DFT results

gallium(III) nitride, P$_{\mathrm{N}}$–Ga$_{\mathrm{i}}$ pair, spin magnetic moments of 0 and 1 μB in charge states +3 and +2, respectively, metastable in charge state +3; HISS (remark: one charge is never the lowest (negative U); such values missed their lab check); E$_{rel}$ (q = +3, from the q = +2 geometry): 0.98 eV; Huang–Rhys factor for lattice relaxation after the charge-state change +2 → +3, evaluated in charge state +3: 40; effective vibrational energy ħΩ of the charge +3 state along the +3/+2 configuration coordinate: 22 meV; E$_{rel}$ (q = +2, from the q = +3 geometry): 0.81 eV; Huang–Rhys factor for lattice relaxation after the charge-state change +3 → +2, evaluated in charge state +2: 37; effective vibrational energy ħΩ of the charge +2 state along the +3/+2 configuration coordinate: 19 meV
Si2N2O in Cmc21, Ge on Si's site, net spin 0 μB at charge 0 and 1 μB at charge -1; DD-r²SCAN (remark: one charge is never the lowest (negative U); such values missed their lab check); E$_{rel}$ (q = 0, from the q = -1 geometry): 2.45 eV; Huang–Rhys factor for lattice relaxation after the charge-state change -1 → 0, evaluated in charge state 0: 63; effective vibrational energy ħΩ of the charge 0 state along the 0/-1 configuration coordinate: 36 meV; effective vibrational energy ħΩ of the charge -1 state along the 0/-1 configuration coordinate: 39 meV; PL band width W(0 K) for hole capture by the -1 state: 0.75 eV
triclinic Ge$_{4}$SeS$_{3}$ in P$\bar{1}$, C$_{\mathrm{Ge}}$ defect, ordered alloy, host site 2i (neighbors: 2 × S, 1 × Se, ⟨d⟩ = 2.47 Å); DD-RSH-CAM (remark: unreliable, as a larger cell changes the relaxation energy greatly); Franck-Condon shift d$_{FC}$ for capture of an electron by a center of charge +1: 0.22 eV; ⟨ħω⟩ (e⁻ capture, initial q = +1): 24 meV
anatase TiO2 in I41/amd, N on O's site, net spin 1 μB at charge +6 and 0 μB at charge +5, in a metastable form at charge +6; HISS (remark: it has rearranged away from the named sites; one charge is never the lowest (negative U); an unsure charge correction; such values missed their lab check); E$_{rel}$ (q = +6, from the q = +5 geometry): 1.47 eV
4H-silicon carbide, As$_{\mathrm{Si}}$–H$_{\mathrm{i}}$ pair, cubic-like Si lattice site (k), N↑ − N↓ = 0 at charge +2 and 1 at charge +1 (moments in μB), local-minimum but not lowest-energy structure at charge +2; DD-r²SCAN (remark: one charge is never the lowest (negative U); the pair isn't bound at some charges; from an extrapolated curve; such values missed their lab check); E$_{rel}$ (q = +1, from the q = +2 geometry): 1.67 eV
α-aluminium oxide in R$\bar{3}$c, C$_{\mathrm{O}}$ defect, total magnetic moment 1 μB for q = +1 and 2 μB for q = 0; DD-r²SCAN (remark: one charge is never the lowest (negative U); a lower electronic state was found; such values missed their lab check); E$_{rel}$ (q = +1, from the q = 0 geometry): 1.88 eV; E$_{rel}$ (q = 0, from the q = +1 geometry): 5.40 eV
beta-Ga2O3 in C2/m, vanadium (V, which isn't a vacancy) on Ga's site, on the Ga site with 4 O neighbours at a mean 1.84 Å, net spin 0 μB at charge +2 and 1 μB at charge +1, in a metastable form at charge +1; HISS (remark: such values missed their lab check); E$_{rel}$ (q = +2, from the q = +1 geometry): 1.41 eV; Huang–Rhys factor for lattice relaxation after the charge-state change +1 → +2, evaluated in charge state +2: 27; effective vibrational energy ħΩ of the charge +2 state along the +2/+1 configuration coordinate: 47 meV; E$_{rel}$ (q = +1, from the q = +2 geometry): 1.47 eV; Huang–Rhys factor for lattice relaxation after the charge-state change +2 → +1, evaluated in charge state +1: 28; effective vibrational energy ħΩ of the charge +1 state along the +2/+1 configuration coordinate: 48 meV
fluorite calcium fluoride, F$_{\mathrm{i}}$ defect, total magnetic moment 0 μB for q = +1 and 1 μB for q = 0; DD-r²SCAN (remark: the spin is unsure; may be a broken-symmetry spin state; such values missed their lab check); E$_{rel}$ (q = 0, from the q = +1 geometry): 3.66 eV
rutile germanium oxide in P4$_{2}$/mnm, As$_{\mathrm{Ge}}$ defect, total magnetic moment 1 μB for q = 0 and 0 μB for q = -1; HSE06 (remark: one charge is never the lowest (negative U); such values missed their lab check); E$_{rel}$ (q = 0, from the q = -1 geometry): 1.16 eV; Huang–Rhys factor for lattice relaxation after the charge-state change -1 → 0, evaluated in charge state 0: 18; effective vibrational energy ħΩ of the charge 0 state along the 0/-1 configuration coordinate: 60 meV; effective vibrational energy ħΩ of the charge -1 state along the 0/-1 configuration coordinate: 64 meV; PL band width W(0 K) for hole capture by the -1 state: 0.67 eV
zinc blende SiGe, C$_{\mathrm{Si}}$–H$_{\mathrm{i}}$ pair, ordered alloy, total magnetic moment 1 μB for q = 0 and 0 μB for q = -1, metastable configuration for q = -1; r2SCAN (remark: the same atoms are lower as another defect; such values missed their lab check); E$_{rel}$ (q = 0, from the q = -1 geometry): 0.18 eV; Huang–Rhys factor for lattice relaxation after the charge-state change -1 → 0, evaluated in charge state 0: 12; effective vibrational energy ħΩ of the charge 0 state along the 0/-1 configuration coordinate: 15 meV; E$_{rel}$ (q = -1, from the q = 0 geometry): 0.12 eV; Huang–Rhys factor for lattice relaxation after the charge-state change 0 → -1, evaluated in charge state -1: 8.7; effective vibrational energy ħΩ of the charge -1 state along the 0/-1 configuration coordinate: 14 meV
silicon, Al$_{\mathrm{Si}}$–Ga$_{\mathrm{Si}}$ pair, total magnetic moment 0 μB for q = 0 and 1 μB for q = -1; HISS (remark: such values missed their lab check); E$_{rel}$ (q = 0, from the q = -1 geometry): 0.29 eV; Huang–Rhys factor for lattice relaxation after the charge-state change -1 → 0, evaluated in charge state 0: 14; effective vibrational energy ħΩ of the charge 0 state along the 0/-1 configuration coordinate: 20 meV; E$_{rel}$ (q = -1, from the q = 0 geometry): 0.41 eV; Huang–Rhys factor for lattice relaxation after the charge-state change 0 → -1, evaluated in charge state -1: 14; effective vibrational energy ħΩ of the charge -1 state along the 0/-1 configuration coordinate: 29 meV
hexagonal La2O3 in P-3m1, Fe on La's site, net spin 6 μB at charge +1 and 5 μB at charge 0; r2SCAN (remark: the spin is unsure; from an extrapolated curve; such values missed their lab check); E$_{rel}$ (q = +1, from the q = 0 geometry): 0.71 eV; Huang–Rhys factor for lattice relaxation after the charge-state change 0 → +1, evaluated in charge state +1: 28